Simulation summary

LDA predicts that rhombohedral AlGaS<sub>3</sub> (R3c) has a theoretical E<sub>g</sub> of 1.59 eV.
PBEsol predicts that tetragonal Sn<sub>2</sub>AlTi<sub>5</sub> (I4/mcm) has a theoretical E<sub>g</sub> of 0.00 eV.
HSE06 gives tetragonal Ca<sub>3</sub>PClBr<sub>2</sub> (P4/mmm) a theoretical E<sub>g</sub> of 2.61 eV.
optB86b-vdW gives orthorhombic Ag<sub>3</sub>AsSe<sub>4</sub> (Pmn2<sub>1</sub>) (remark: doubtful: it includes the strain energy of another functional's geometry) a heat of formation of 0.00 eV atom⁻¹.
r2SCAN+SOC gives the (11-20) surface of La3P2 (R-3m) (6.2 Å film) a theoretical E<sub>g</sub> of 0.00 eV.
PBEsol gives orthorhombic SnZnO<sub>3</sub> (Pnc2) a bulk modulus K of 173 GPa.
HSE06 gives orthorhombic Al<sub>2</sub>MgTe<sub>4</sub> (Ama2) a heat of formation of -0.69 eV atom⁻¹.
r2SCAN predicts that Te incorporated on the As sublattice (TeAs) in trigonal Mn<sub>2</sub>CaAs<sub>2</sub> (P-3m1) (on 1 of 12 sublattice sites) (remark: doubtful: the smearing may have much effect on the result) has a net μ<sub>spin</sub> per cell of 0.120 μ_B.